First-principles data

Task: estimate the DFT (r2SCAN) result for a random alloy of LuV0.75P0.25O4 in I41/amd.
Answer: ΔE_f -3.25 eV per atom

Task: estimate the r²SCAN+rVV10 result for Sn2TeSe3 in Pm.
Answer: ΔE_f -0.35 eV per atom

Task: estimate the DFT (r2SCAN) result for a chemically disordered alloy of Ta2Ni0.5Si0.5 in I4/mcm.
Answer: ΔE_f -0.47 eV per atom

Task: estimate the r²SCAN+rVV10 result for a chemically disordered alloy of HgTe1−xSx (x = 0.629) in F-43m.
Answer: ΔE_f -0.17 eV per atom